Simulation summary

## ScSbTe (Pnma)
DFT (PBEsol) results
remark: without LO-TO splitting
highest zone-center phonon frequency: 239 cm⁻¹